Co1 P1 Y1 (space group #194) by r²SCAN -> avg. spin mag. moment per Co (own + induced) 0.52 μB
Cr1 O8 S2 (space group #12) by r²SCAN -> avg. spin mag. moment per Cr (own + induced) 2 μB
BaV(PO4)2 (space group C2/m) by r2SCAN+U -> avg. spin mag. moment per V (own + induced) 1 μB
BaFeMo2O8 (space group C2/m) by r2SCAN+U -> avg. spin mag. moment per Fe (own + induced) 4 μB
Sb2 Sn1 Y4 (space group #122) by r²SCAN -> avg. spin mag. moment per Y (own + induced) 0.49 μB
tetragonal KCrF3 by r2SCAN+U -> avg. spin mag. moment per Cr (own + induced) 4 μB
Ca1 F6 Ni1 Sr1 (space group #163) by r2SCAN+U -> avg. spin mag. moment per Ni (own + induced) 2 μB
Br1 Ca2 Ni1 O3 (space group #129) by r²SCAN -> avg. spin mag. moment per Ni (own + induced) 1 μB
Co1 Nb1 Rh2 (space group #123) by r²SCAN (remark: With all its spins parallel, the crystal lies 2.7 meV per spin above this order in r2SCAN, which is far more than in the model. So its spins don't follow the model, and none of these values can be relied on) -> avg. spin mag. moment per Co (own + induced) 1.43 μB
Cl7 Tl4 V1 (space group #12) by r2SCAN+U+rVV10 -> avg. spin mag. moment per V (own + induced) 2 μB
Ag1 Cu1 O4 P1 (space group #61) by r2SCAN+U -> avg. spin mag. moment per Cu (own + induced) 1 μB
Eu1 Ga2 Se4 (space group #66) by r2SCAN+U -> avg. spin mag. moment per Eu (own + induced) 6.98 μB
BaMoO3 (space group P4/mmm) by r²SCAN -> avg. spin mag. moment per Mo (own + induced) 1.54 μB
Cl6 K1 Mn1 Pb1 (space group #15) by r2SCAN+U+rVV10 -> avg. spin mag. moment per Mn (own + induced) 4 μB
Ba2 F11 Ni2 Rb1 (space group #139) by r2SCAN+U -> avg. spin mag. moment per Ni (own + induced) 1 μB
O4 W1 Zr1 (space group #141) by r2SCAN+U -> avg. spin mag. moment per W (own + induced) 2 μB
B2 Ca2 Co1 O6 (space group #12) by r2SCAN+U -> avg. spin mag. moment per Co (own + induced) 3 μB
Br13 Cu2 (space group #2) by r2SCAN+rVV10 -> avg. spin mag. moment per Cu (own + induced) 0.50 μB
BaCaCoO4 (space group P21/m) by r2SCAN+U -> avg. spin mag. moment per Co (own + induced) 5 μB
Ir1 O8 Rh1 Sr2 (space group #2) by r²SCAN -> avg. spin mag. moment per Rh (own + induced) 2 μB
Ir1 O7 Sc3 (space group #20) by r²SCAN -> avg. spin mag. moment per Ir (own + induced) 1.9 μB
Cr3 Mg2 S8 Sc1 (space group #166) by r²SCAN -> avg. spin mag. moment per Cr (own + induced) 3 μB
AgInCr4S8 (space group F-43m) by r²SCAN -> avg. spin mag. moment per Cr (own + induced) 3 μB
Hf2 O9 Sr3 V1 (space group #12) by r2SCAN+U -> avg. spin mag. moment per V (own + induced) 1 μB